- amorphous phase of In-Ga-Zn-O with 4:2:3 cation stoichiometry, Zn atom (bonded to 4 O; 3.84 Å from the defect) at interstitial H (charge -1; as H on metal; nearest metals In at 1.9 Å, In at 1.9 Å, Ga at 2.8 Å, Ga at 2.9 Å and In at 3.2 Å): r2SCAN (remark: such values missed their lab check; a learned potential made the glass; usually not the lowest form at this charge) ⁶⁷Zn C_Q 22.2 MHz, asymmetry η_Q of the quadrupole coupling tensor 0.89
- the gas-phase dissociation SiHI2 → SiI2 + H: B2GP-PLYP-D3(BJ)//ωB97X-D3(BJ) (remark: not checked against measurements) ΔE_diss(0 K) 2.08 eV
- first intermediate in the aqueous cleavage of the Al-O bond of Al(OH)2(H2O)-OSi(OH)3 (a cluster model of a silicate of Al) by H2PO4⁻, 3 further explicit waters, etchant at 1 mol/L, a path on which the metal first binds the new group; at this point: with the bond whole and a new group other than water on the metal: B3LYP-D4/C-PCM d(Al–O) for the bond to the leaving group 1.744 Å
- ZnO (wurtzite), Cd content 4.17% of cation sites, zero stress, one Zn46Cd2O48 SQS supercell, coherent switching path through the planar layered-hexagonal structure: r2SCAN (remark: the same calculation in r2SCAN+rVV10 missed its lab check; real films switch at far lower fields) intrinsic switching field from the maximum slope of the energy path, forward 19.0 MV/cm, backward-switching intrinsic E_c, from the steepest gradient of the energy–polarization path 19.0 MV/cm
- gaseous TiCpCl⁻, quartet, anion of: chloro(cyclopentadienyl)titanium: ωB97M-V//ωB97X-D3(BJ) (remark: the doublet is spin-contaminated, so the true gap may differ much; a ground state's spin is unsure) E_elec(S = 1/2) − E_elec(S = 3/2) 0.10 eV
- gas-phase electron-impact dissociative ionization GaHI + e⁻ → H⁺ + GaI + 2e⁻: CCSD(T)//ωB97X-D3(BJ) (remark: not checked against measurements) thermodynamic energy threshold E_thr at 0 K 14.63 eV
- gaseous CCl3Br, name: bromotrichloromethane: ωB97M-V//ωB97X-D3(BJ) adiabatic minus vertical energy of the cation (relaxed cation is a loose complex of fragments) -0.80 eV
- diffusion of the Si vacancy along the coincidence interface of tetragonal MoSi2(110) with TiN(001), lattices matched 6:12 by surface cells, in-plane rotation 1.7°, TiN lattice strained to fit by 2.7% and -3.8%: RPBE (remark: the same calculation in r2SCAN missed its lab check; an idealized interface) migration energy barrier in the [-111] direction 0.64 eV, in-plane hopping barrier perpendicular to [-111] 0.64 eV, excess migration barrier over bulk for the easiest direction 0.11 eV, migration barrier in the easiest direction minus the bulk's, plus the segregation energy -1.62 eV
- amorphous Ga-Zn-O with Ga:Zn = 1:2, O atom (bonded to 2 Ga and 1 Zn; 3.52 Å from the defect) at an O vacancy (charge 0; the missing O was bonded to 1 Ga and 2 Zn; nearest metals Zn at 1.4 Å, Ga at 1.5 Å, Zn at 2.2 Å, Ga at 3.2 Å and Ga at 3.5 Å): r2SCAN (remark: such values missed their lab check; a learned potential made the glass) ¹⁷O quadrupolar coupling constant C_Q 5.51 MHz, asymmetry η_Q of the quadrupole coupling tensor 0.29
- free pair of neutral manganese and silver atoms, lowest-energy spin-unrestricted solution found: scalar-relativistic MP2 (remark: unlike r2SCAN's) net unpaired electron count at an internuclear distance of 0.5 Å 4
- Pca2₁ Hf0.5Zr0.5O2 with 18.8% Al on cation sites, compensated by vacancies on 4.69% of O sites, no applied stress, one SQS realization with cell contents Hf13Zr13Al6O61: r2SCAN (remark: not checked against measurements) ⟨ε_∞⟩ 4.52
- free pair of neutral vanadium and mercury atoms, head-on approach along the lowest potential curve found, at the stated c.m. energy: scalar-relativistic ωB97M-V (remark: not checked against measurements) r_min(E = 1 eV) 2.259 Å, r_min(E = 3 eV) 2.020 Å, r_min(E = 10 eV) 1.718 Å, r_min(E = 30 eV) 1.431 Å, r_min(E = 100 eV) 1.125 Å, r_min(E = 300 eV) 0.878 Å
- a-SiC:H with 42 at.% H (modeled as Si40C44H60), reaction Si-C + HF → Si-F + H-C of one molecule with one Si-C bond, single 1.9 Å bond chosen for low E_TS, 4 C around the attacked Si and 4 Si around the leaving C, whose other bonds make 84°, 104° and 136° with this one: r²SCAN on r²SCAN+rVV10 geometries (remark: not checked against measurements; the glass is a bond-switching model) energy of the unreacted molecule adjacent to the bond vs. the isolated molecule and guest-free glass -0.33 eV
- Ir (Fm-3m): PBEsol + transition-state theory with r²SCAN vibrations (remark: the same calculation in r2SCAN missed its lab check on diffusion in compounds, but not in pure metals) diffusion activation energy Q of Ir for net transport, not tracer diffusion, at 300 °C 4.69 eV, log₁₀ of the Ir diffusivity for net mass transport (not the tracer diffusivity) in cm²/s at 100 °C -62.3, log₁₀ of the Ir diffusivity for net mass transport (not the tracer diffusivity) in cm²/s at 300 °C -40.2, log₁₀ of the Ir diffusivity for net mass transport (not the tracer diffusivity) in cm²/s at 400 °C -34.1
- Si–Ge bond cleavage in SiH2(OH)-GeH3 (a cluster model of SiGe) by HF2⁻ in aqueous solution, extra explicit waters: 3, etchant: 1 M, mechanism: associative: LC-ωPBE-D3(BJ)/SMD//B3LYP-D4 (remark: this method missed its lab check) G(reactant complex) − G(separated reactants) at 25 °C 23.1 kJ mol⁻¹, ΔG‡(TS1) relative to separated reactants (Si–F formation + 2 H transfers, 25 °C) 51.3 kJ mol⁻¹, ΔG of the first intermediate (adduct) vs. separated reactants at 25 °C 33.8 kJ mol⁻¹, ΔG of TS2 vs. separated reactants (Si–Ge cleavage, 25 °C) 68.6 kJ mol⁻¹, second-intermediate free energy referenced to the free reactants (bond broken, entering group bonded to the centre, 25 °C) 53.2 kJ mol⁻¹, free energy of the H-transfer transition state TS3 relative to the isolated reactants at 25 °C 60.3 kJ mol⁻¹
- oxygen vacancy near the interface between a HfO2/SiO2 stack and Si0.75Ge0.25(001) strained to the silicon lattice, 2.6 Å into the amorphous SiO2 from interface 1, the upper (001) face of Si0.75Ge0.25 against SiO2, total charge +1, reaction: among the atoms of Si-H-Si, a step that breaks Si-H and forms O-H: r2SCAN (remark: one path at one site in one model; a more direct path may be much lower; not checked against measurements) E_a (forward) 2.52 eV, E_a,rev 1.34 eV